Computed values

Q: What does ωB97M-V/C-PCM//B3LYP-D4 give for the Ge-H cleavage step GeH3-H + HF + H3O⁺ in water (3 further explicit waters, etchant at 1 mol/L, its parts already together, direct path with no adduct) (remark: this method missed its lab check)?
A: The relative Gibbs energy of the pre-reactive complex (25 °C, separated reactants as zero) is 38.2 kJ mol⁻¹, the activation free energy ΔG‡ for Ge–H scission with Ge–F bond formation and 3 H transfers at 25 °C (referenced to infinitely separated reactants) is 141.4 kJ mol⁻¹ and the ΔG of the product complex vs. separated reactants (25 °C) is 13.8 kJ mol⁻¹.

Task: estimate the r²SCAN-D4/SMD//B3LYP-D4 result for the reaction of the SiCN model cluster Si(CH3)(NH2)2-NHSiH3 with two molecules of HF in water that breaks the Si–N bond (3 further explicit waters, etchant at 1 mol/L, its parts already together, associative path) (remark: this method missed its lab check).
Answer: relative Gibbs energy of the pre-reactive complex (25 °C, separated reactants as zero) -11.4 kJ mol⁻¹, Gibbs free energy of the first intermediate (adduct) relative to the separated reactants at 25 °C -44.4 kJ mol⁻¹, Gibbs free energy of the second intermediate (adduct) relative to the separated reactants at 25 °C -74.8 kJ mol⁻¹, free energy of the Si–F bond-forming transition state TS3 relative to the isolated reactants at 25 °C -54.6 kJ mol⁻¹, Gibbs free energy change for forming the third intermediate (adduct) from the isolated reactants at 25 °C -87.1 kJ mol⁻¹ and free energy of the H-transfer transition state TS4 relative to the isolated reactants at 25 °C -66.6 kJ mol⁻¹